Simulation summary

Formula & Space group & System & Method & Minimum H–P interatomic distance in charge state +1 [Å] & Minimum H–Al interatomic distance in charge state -1 [Å] \\
\hline
ordered In$_{0.25}$Al$_{0.75}$P & P$\bar{4}$3m, #215 & interstitial hydrogen (H$_\text{i}$), an ordered alloy & DD-RSH-CAM & 1.43 & 1.90 \\